First-principles data

N on O's site in alpha-quartz GeO2 (P3121) (charge +1, spin 1, about C1 symmetry, nucleus: O with 2 Ge at 1.72 to 1.77 Å, 2.79 Å from the atom with the most spin) was studied in HSE (remark: a lower, rearranged state exists), where its principal component of A(¹⁷O) with the smallest absolute value equals 0.55 MHz, its ¹⁷O A-tensor eigenvalue of intermediate magnitude equals 1.24 MHz, its ¹⁷O principal hyperfine coupling constant (largest in magnitude) equals -11.4 MHz and its core correction A$_{1c}$ to the ¹⁷O Fermi-contact hyperfine coupling equals 3.30 MHz.